* gamma-Ge3N4: r²SCAN (remark: doubtful) reciprocal of the direction-averaged inverse hole effective mass 0.918 mₑ
* Sb4SSe3Te2 [R3m], -1% biaxial strain in the (0001) plane: TASK reciprocal of the direction-averaged inverse hole effective mass 1.065 mₑ
* C2HgN2 [I-42d], +3% shear strain between [110] and [001]: optB88-vdW reciprocal of the direction-averaged inverse hole effective mass 2.157 mₑ
* CsLiHgTe2 [I-4m2]: LDA reciprocal of the direction-averaged inverse hole effective mass 0.203 mₑ, Hill shear modulus 13.81 GPa, VRH-averaged elastic modulus E 35.01 GPa, elastic stiffness constant C11 51.74 GPa, elastic stiffness constant C12 10.88 GPa
* Cd6HgTe7 [R3m]: r²SCAN reciprocal of the direction-averaged inverse hole effective mass 0.184 mₑ
* Mg2ZnO3 [I4/mmm]: LDA reciprocal of the direction-averaged inverse hole effective mass 0.799 mₑ
* Na3SbO4 [P-43n]: LDA reciprocal of the direction-averaged inverse hole effective mass 3.094 mₑ
* CdI2-type SnSe2, +1.5% biaxial strain in the (10-10) plane: LDA reciprocal of the direction-averaged inverse hole effective mass 0.428 mₑ
* BaCaAl4Se4Te4 [C222], +0.75% uniaxial strain along [010]: PBEsol reciprocal of the direction-averaged inverse hole effective mass 0.600 mₑ, strain energy 0.187 meV/atom, uniaxial normal stress (compression negative) 0.274 GPa
* PdTl2F6 [P-3m1]: BEEF-vdW reciprocal of the direction-averaged inverse hole effective mass 2.455 mₑ, Hill shear modulus 5.39 GPa, VRH-averaged elastic modulus E 14.62 GPa, elastic stiffness constant C11 31.92 GPa, elastic stiffness constant C12 16.68 GPa
* ordered Sc0.6Ga0.4N [I-4m2], -1.2% biaxial strain in the (001) plane: PBEsol reciprocal of the direction-averaged inverse hole effective mass 0.992 mₑ, strain energy 2.182 meV/atom, mean in-plane stress σ∥ (positive = tensile) -2.229 GPa
* Cs2AuCuTe2 [C2/m]: LDA reciprocal of the direction-averaged inverse hole effective mass 0.485 mₑ
* wurtzite CdSe, -1.2% uniaxial strain along [1-100]: PBEsol reciprocal of the direction-averaged inverse hole effective mass 0.169 mₑ, strain energy 0.533 meV/atom, uniaxial normal stress (compression negative) -0.499 GPa [measured: unstrained CdSe (P63mc): hole mass 0.6 m_e]
* H8NC3Cl [P21/c], +2.4% uniaxial strain along [010], other dimensions held: PBEsol reciprocal of the direction-averaged inverse hole effective mass 3.041 mₑ, strain energy 0.314 meV/atom, uniaxial normal stress (compression negative) 0.470 GPa
* MgZn4Se2Te3 [R3m], +2% uniaxial strain along [11-20], other dimensions held: r²SCAN reciprocal of the direction-averaged inverse hole effective mass 0.302 mₑ, strain energy 2.675 meV/atom, uniaxial normal stress (compression negative) 1.642 GPa
* ScCsSe2 [R-3m]: r²SCAN reciprocal of the direction-averaged inverse hole effective mass 0.431 mₑ, Hill shear modulus 25.91 GPa, VRH-averaged elastic modulus E 64.50 GPa, elastic stiffness constant C11 76.05 GPa, elastic stiffness constant C12 22.27 GPa
* InGaS3 [R3m]: r2SCAN+rVV10 (remark: doubtful) reciprocal of the direction-averaged inverse hole effective mass 0.789 mₑ
* Ne [Im-3m]: rSCAN (remark: doubtful) reciprocal of the direction-averaged inverse hole effective mass 5.758 mₑ
* Al5InNP3As2 [Pm]: r²SCAN reciprocal of the direction-averaged inverse hole effective mass 0.296 mₑ, Hill shear modulus 41.78 GPa, VRH-averaged elastic modulus E 108.1 GPa, ν (Hill average) 0.293, hardness (Vickers, empirical estimate) 6.309 GPa
* hexaiodobenzene (C6I6), -1.5% biaxial strain in the (001) plane: LDA reciprocal of the direction-averaged inverse hole effective mass 1.627 mₑ
* CAsF5N2OSe2 [P21/c]: rVV10 (remark: doubtful) reciprocal of the direction-averaged inverse hole effective mass 5.056 mₑ
* HfGeN2O [Cc], -1.5% biaxial strain in the (001) plane: PBEsol reciprocal of the direction-averaged inverse hole effective mass 2.418 mₑ, strain energy 4.105 meV/atom, mean in-plane stress σ∥ (positive = tensile) -2.398 GPa
* IBr3 [P-1]: r2SCAN+D3(BJ) reciprocal of the direction-averaged inverse hole effective mass 1.785 mₑ
* KRb5Cu2Br4 [C2/m], on the lattice of KRb5Au2Br4: r²SCAN (remark: doubtful) reciprocal of the direction-averaged inverse hole effective mass 2.018 mₑ
* RbKSrCr2O8 [R3m], +3% biaxial strain in the (0001) plane: r2SCAN+rVV10 (remark: doubtful) reciprocal of the direction-averaged inverse hole effective mass 3.079 mₑ
* O [C2/m], at 1.5 GPa: PBEsol+D3(BJ) (remark: doubtful) reciprocal of the direction-averaged inverse hole effective mass 1.570 mₑ
* CdHgZn6Te8 [Cm], -1.5% uniaxial strain along [010]: PBEsol reciprocal of the direction-averaged inverse hole effective mass 0.192 mₑ, strain energy 1.253 meV/atom, uniaxial normal stress (compression negative) -0.854 GPa
* BaPbSn2O6 [Amm2], +1% biaxial strain in the (001) plane: AM05 reciprocal of the direction-averaged inverse hole effective mass 1.385 mₑ, strain energy 2.073 meV/atom, mean in-plane stress σ∥ (positive = tensile) 2.584 GPa
* C10H10Br2N2Pd [C2/m], -3% biaxial strain in the (100) plane, other dimensions held: r2SCAN+rVV10 (remark: doubtful) reciprocal of the direction-averaged inverse hole effective mass 2.867 mₑ
* C4H4GaI3N2 [P-1], +0.8% biaxial strain in the (001) plane: r2SCAN+D3(BJ) (remark: doubtful) reciprocal of the direction-averaged inverse hole effective mass 2.171 mₑ
* W2Mo2Se3Te5 [P3m1], -1.5% biaxial strain in the (0001) plane: optB88-vdW (remark: doubtful) reciprocal of the direction-averaged inverse hole effective mass 0.742 mₑ
* SrIn2SnO6 [R-3], +1% biaxial strain in the (0001) plane, other dimensions held: HSE06 (remark: doubtful) reciprocal of the direction-averaged inverse hole effective mass 1.761 mₑ